Computed values

| Crystal | Method | Work of separation [J/m²] | Shortest distance across [Å] | Contact potential [eV] |
|---|---|---|---|---|
| I-43d Cu15Si4(100) on P-3m1 Ni2In3(01-11) | r²SCAN+rVV10 | 2.36 | 2.24 | 0.46 |